Calculated properties

Q: What does RPBE on r2SCAN geometries give for solute Co atoms in cubic PtAl2 [Fm-3m] (rich limits set by the pure elements or spontaneous vacancies, ignoring other compounds) (remark: the same calculation in r2SCAN missed its lab check)?
A: The equilibrium activation energy for diffusion by the Al vacancy mechanism, relative to its most stable site (Pt-rich limit) is 1.66 eV and the activation energy for Al-vacancy-mediated diffusion at equilibrium under Al-rich conditions, referenced to the most stable site is 5.37 eV.

Task: estimate the PBEsol on HSE06 geometries result for Cd at the Si position in 4H-SiC (4H polytype, charge 0, spin 1, on the hexagonal site of Si, about Cs symmetry, nucleus: Si with 4 C at 1.83 to 1.90 Å, 1.83 Å from the atom with the most spin, mean of 2 alike) (remark: the isotropic part lacks core polarization).
Answer: isotropic part of the ²⁹Si hyperfine tensor 7.73 MHz and ²⁹Si dipolar hyperfine coupling T (A∥ = a_iso + 2T) 0.12 MHz

Q: What does r2SCAN on HSE06 geometries give for a defect pair of Al at the Si position and B at the Si position in zircon-type HfSiO4 (charge -1, spin 1/2, about Cs symmetry, nucleus: Si with 4 O at 1.63 to 1.64 Å, 4.15 Å from the atom with the most spin)?
A: The net spin within the atom's Voronoi cell is 0.000 electrons.

Task: estimate the PBEsol ΔSCF on r2SCAN geometries result for Te on As's site next to a vacancy of In in CuAu-I ordered InGaAs2 [P-4m2] (In and Ga in alternate (001) planes (the real alloy is mostly random), charge -2, atom: As with 2 Ga at 2.45 to 2.46 Å and 1 In at 2.61 Å, 2.2 Å from the defect) (remark: such values missed their lab check; one k-point can split like atoms by about 0.3 eV).
Answer: As 3d core-level shift (CLS) referenced to the ideal bulk crystal -0.83 eV

Task: estimate the DFT (r2SCAN) result for the 102 O atoms in amorphous indium gallium zinc oxide with an atomic ratio of In:Ga:Zn = 3:2:1 (defect-free, quenched sample 6) (remark: such values missed their lab check; a learned potential made the glass).
Answer: absolute oxygen-17 quadrupolar coupling C_Q averaged over all oxygen atoms 3.93 MHz, average magnitude of C_Q(¹⁷O) for the 56 O atoms bonded to 3 metals 5.04 MHz and average magnitude of C_Q(¹⁷O) for the 44 O atoms bonded to 4 metals 2.61 MHz

Q: What does r2SCAN+rVV10 + transition-state theory with a kT/h prefactor give for Si dangling bond back-bonded to two Si and one O near the HfSiO4/Si(001) interface (0.7 Å into the Si from interface 1, the upper (001) face of Si against HfSiO4, total charge 0, reaction: Si• + HF → Si-F + H) (remark: one path at one site in one model; the released atom ends up bonded, not free; not checked against measurements)?
A: The log10 of the forward rate constant (s⁻¹) from the ZPE-corrected barrier at 125 °C is 2.2, the log10 of the forward rate constant (s⁻¹) from the ZPE-corrected barrier at 400 °C is 6.8, the decadic logarithm of the ZPVE-corrected rate constant of the reverse reaction in s⁻¹ at 125 °C is -9.6 and the decadic logarithm of the ZPVE-corrected rate constant of the reverse reaction in s⁻¹ at 400 °C is -0.2.

Task: estimate the optB88-vdW//rev-vdW-DF2 result for dissociation of adsorbed SiH3CH3 into adsorbed CH3 and SiH3 on Si/Ti-terminated C54-TiSi2(131) (axis setting a < b < c) (remark: not checked against measurements).
Answer: ΔE of reaction with adsorbates at infinite separation -0.34 eV

Q: What does rev-vdW-DF2 give for CH on Se's site in free-standing monolayer PdSe2 (pentagonal) (remark: a lower bound, as the guest's own compounds aren't counted; not checked against measurements)?
A: The formation energy of the neutral defect under Se-rich conditions, with C from graphite and H from H2 gas is 2.78 eV and the formation energy of the neutral defect under Pd-rich conditions, with C from graphite and H from H2 gas is 2.59 eV.

Q: What does RPBE ΔSCF on r2SCAN+rVV10 geometries give for a Co atom (in C5H5Co; bonded to 5 C, and to 3 Cu of the surface) of the adsorbed product of the step Co(C5H5)(CO)* → Co(C5H5)* + CO* (earlier: CoCp(CO)2 dissociates at its bond to CO) on clean Cu(111) (coverage 1.14 per nm²) (remark: not checked against measurements; may be in another magnetic state; the product may have lower forms; less sure for a transition metal in a compound)?
A: The core-level Co 2p3/2 binding-energy shift (relative to Co bonded to 7 C in gaseous CoCp(CO)2, after adding the adsorbate-free surface's work function) is -3.99 eV.

Task: estimate the DFT-PBEsol result for nitrogen diffusion along the Σ=5 (001) twist boundary of face-centred cubic Ir (remark: the same calculation in r2SCAN missed its lab check).
Answer: relative stability of substitutional N (energy above the lowest-energy N state there) 0.99 eV and energy difference between interstitial N and the most stable state of N there 0.00 eV

Task: estimate the r2SCAN+rVV10//rev-vdW-DF2 result for CH2CHCH2 adlayer on Al-terminated NiAl(100) (1.0 nm² cell) (remark: not checked against measurements; a forced packing, past saturation).
Answer: average formation energy per adsorbate at a coverage of 7.0 nm⁻², relative to gas-phase CH4 and H2 2.95 eV

Q: What does r2SCAN+rVV10 give for an unsupported (101) nanosheet comprising 8 cationic layers of t-ZrO2 (P42/nmc) (indexed on a 3.6 × 3.6 × 5.2 Å cell, with 4 × (O replaced by 2 F) on each face per 45 Å² cell) (remark: not checked against measurements; it may have no barrier to the lower form; only metastable; the k-mesh can miss a band edge)?
A: The ionisation energy on the lower-vacuum-level side is 8.29 eV and the electron affinity (E_vac − EC), lower-E_vac surface is 4.03 eV.